atomic N on N-precovered Ir(111) (3.9 N/nm²), cell cross-section 1.03 nm^2 | optB88-vdW//rev-vdW-DF2 (remark: the same calculation in rev-vdW-DF2 missed its lab check on clean surfaces) | formation energy w.r.t. NH3(g) + H2(g): 1.01 eV | shift in adsorption energy vs. the clean surface (positive if weaker): 0.50 eV
CCHCHCHCHC adsorbed on the Al/Ru-terminated RuAl(110) surface | r2SCAN+rVV10//rev-vdW-DF2 (remark: the same calculation in rev-vdW-DF2 missed its lab check; the slab's lower magnetic state isn't used) | formation energy w.r.t. CH4(g) + H2(g): 6.35 eV
CH3CH2O on the (0001) surface of ruthenium precovered with 11.8 fluorine atoms per nm², cell cross-section 1.02 nm^2 | optB88-vdW//rev-vdW-DF2 (remark: the same calculation in rev-vdW-DF2 missed its lab check on clean surfaces) | E_form (ref. CH4(g), H2O(g), H2(g)): 1.07 eV | shift in adsorption energy vs. the clean surface (positive if weaker): 0.44 eV
C2H5 on Mo(110) with 2.7 preadsorbed CH2CHCH2 per nm², cell cross-section 1.12 nm^2 | rev-vdW-DF2 (remark: this method missed its lab check on clean surfaces) | formation energy w.r.t. CH4(g) + H2(g): 0.66 eV | shift in adsorption energy vs. the clean surface (positive if weaker): 0.26 eV